Formula & Symmetry & Functional & Result \\
\hline
monoclinic Ni1 O12 P4 & No. 15 & r2SCAN+U & E$_{form}$ -1.98 eV/atom \\
cubic Cs2 F6 Mn1 Zn1 & No. 225 & r2SCAN+U & average manganese spin moment with its induced spin polarisation included 5 μ_B \\